Q: What does mBEEF give for HfW2AlN4 (P3m1, no. 156)?
A: The average volume per atom is 11.9 Å³/atom.

Task: estimate the SevenNet-0 (machine-learned potential) result for InSbO3 (R3m) (at 6 GPa).
Answer: average volume per atom 15.2 Å³/atom

Q: What does TM give for Mg2ZnO3 (I4/mmm, no. 139) (+1.6% [001] uniaxial strain)?
A: The average volume per atom is 9.6 Å³/atom.

Task: estimate the MS2 result for PdNi3Si2 (P4mm, no. 99).
Answer: average volume per atom 11.8 Å³/atom